Task: estimate the r2SCAN+rVV10+SOC result for a Mo_Te× center (site 4 of 4) in TiMo3Te8 (Pmm2) (24-atom supercell, referenced to the pure elements) (remark: doubtful: it includes the strain energy of another functional's geometry).
Answer: formation energy 4.20 eV

Q: What does r²SCAN give for VPt8 (I4/mmm)?
A: The lattice constant a is 8.335 Å, the lattice constant c is 3.878 Å, the density is 19.87 g/cm³, the mean distance to the nearest neighbour is 2.705 Å and the shortest distance between two atoms is 2.675 Å.

Q: What does HISS give for MgAgAs-type TiPtGe?
A: The shear modulus (Hill average) is 77.24 GPa, the Young's modulus (Hill average) is 203.3 GPa, the elastic constant C11 is 253.1 GPa, the elastic constant C12 is 149.5 GPa, the elastic constant C44 is 101.0 GPa and the Poisson's ratio (Hill average) is 0.316.

Q: What does GGA-PBEsol give for wurtzite-derived Mg2SbN3 (Cmc21)?
A: The volume is 13.5 Å³/atom.

Task: estimate the r²SCAN result for V4SeS3 (Pm).
Answer: mean distance from S to its 6 nearest neighbours 2.441 Å and mean distance from Se to its 6 nearest neighbours 2.524 Å

Q: What does r²SCAN give for a neutral C interstitial in RhPt2Cu8 (C2/m) (33-atom cell)?
A: The density of states within about 0.4 eV of the Fermi level is 0.444 states/eV per atom.

Task: estimate the rVV10 result for a V_Te× center (next to 3 Ga) in InGa2TeSe2 (P1) (36-atom supercell, referenced to the pure elements).
Answer: formation energy 1.90 eV

Task: estimate the GGA-PBEsol result for BaPdAgSn2 (Cmme).
Answer: lattice constant a 6.698 Å, lattice constant b 6.711 Å and lattice constant c 10.95 Å